Simulation summary

Compound & Symmetry & Case & Functional & Remark & Net spin on all the C atoms [electrons] & Net spin on all the Mg atoms [electrons] & Net spin on all the Si atoms [electrons] \\
\hline
4H-SiC & P63mc & Mg on Si's site next to a vacancy of Si, 4H polytype, charge +1, spin 3/2, on the quasi-cubic site of Si and the quasi-cubic site of Si, about C1 symmetry & HSE06 & a state with opposed spins is lower; the ground state is unsure & 2.80 & 0.05 & 0.15 \\